First-principles data

B on C's site next to S on C's site in C [Fd-3m] (charge +1, atom: C with 3 C at 1.53 to 1.54 Å and 1 S at 1.70 Å, 1.7 Å from the defect) was studied in r²SCAN ΔSCF (remark: such values missed their lab check; one k-point can split like atoms by about 0.3 eV), where its C 1s BE shift vs. pristine crystal equals 1.81 eV, its initial-state C 1s binding-energy shift with respect to the pristine crystal equals 1.95 eV and its ΔE$_B$(C 1s) due to final-state effects (vs. the pristine host) equals -0.14 eV.

Within optB88-vdW//rev-vdW-DF2, the reaction CHN(CH)CH2CHN* → CHN(CH)CHCHN* + H* on Co/Si-terminated CoSi2(110) (remark: the same calculation in rev-vdW-DF2 missed its lab check) is found to have an intrinsic activation energy of the surface step, from the adsorbed reactant of 0.90 eV.

Within RPBE//rev-vdW-DF2, the reaction SiHCl3* → SiHCl2* + Cl* on Si-terminated Mo3Si(110) precovered with 7.4 Br per nm² (1.35 nm² cell) (remark: an adsorbed state may be short-lived; the barrier may be too high, as the path starts above the reactants' lowest state; the layer rearranges into a higher form than its reference, and a lower one may exist; a lower path may have been missed) is found to have an activation barrier for the back reaction starting from separately adsorbed products of 0.31 eV.

Within PBEsol ΔSCF on r²SCAN+rVV10 geometries, a Si atom (in Cl4Si2; bonded to Cl and Si, and to N of the surface) of the adsorbed product of the step N-Si(SiCl3)Cl2* + H → N-Si(SiCl3)Cl* + HCl (earlier: Si2Cl6 binds at N-H and loses Cl as HCl; SiCl3 = trichlorosilyl) on (0001) surface of β-Si$_3$N$_4$ with NH$_2$ and NH coverages of 6.0 and 6.0 nm⁻² (at a coverage of 0.67/nm²) (remark: its lab check passed, but had no case like this; the product may have lower forms; less sure, as electrons probably drifted into a level that the hole pulls down) is found to have a Si 2p3/2 binding energy (referenced to the vacuum level of the adsorbate-free surface, calibrated to one measured line) of 105.30 eV and a ΔE$_B$(Si 2p3/2) relative to the substrate line of 0.75 eV.